Calculated properties

At the PBE level, rhombohedral ordered CdSe0.2Te0.8 (R3m) shows a volume of 34.9 Å³/atom.
At the GFN1-xTB (tight binding) level, monoclinic ordered Sn0.125Si0.1875Ge0.6875 (Pm) shows a volume of 24.8 Å³/atom.